Calculated properties

YScIr (Pnma), (0 0 1) surface, 17.1 Å slab
functional: HSEsol
density of states within about 0.2 eV of the Fermi energy: 0.647 states/eV per atom